Computed values

At the r2SCAN+rVV10 level, the Mo(110)/wz-Al₀.₆₇Sc₀.₃₃N(0001)/Mo(110) heterostructure under short-circuit conditions (8 cation planes thick, ordered alloy with zigzag chains of the rarer cation, at +1% biaxial strain, bcc Mo strained to fit the film, abrupt single-domain model, at the interface that the polarization points toward) (remark: not checked against measurements) shows an areal density of contacts from the film's N to the electrode's Mo of 1.2 per nm², a shortest length of contacts from the film's N to the electrode's Mo of 2.68 Å, a mean length of contacts from the film's N to the electrode's Mo of 2.68 Å, an areal density of contacts from the film's Al to the electrode's Mo of 18.9 per nm², a shortest length of contacts from the film's Al to the electrode's Mo of 2.74 Å and a mean length of contacts from the film's Al to the electrode's Mo of 2.98 Å.